r2SCAN predicts that an O atom (bonded to 2 In and 2 Ga; 3.97 Å from the defect) at an O vacancy (charge +2; the missing O was bonded to 3 In; nearest metals In at 2.3 Å, In at 2.5 Å, In at 2.7 Å, In at 3.2 Å and Ga at 3.5 Å) in amorphous InGaZnO<sub>4</sub> cooled from the melt at 270 K/ps (remark: such values missed their lab check; a learned potential made the glass) has a C_Q (e²qQ/h) of ¹⁷O of -3.24 MHz and an asymmetry parameter η of the electric field gradient tensor of 0.87.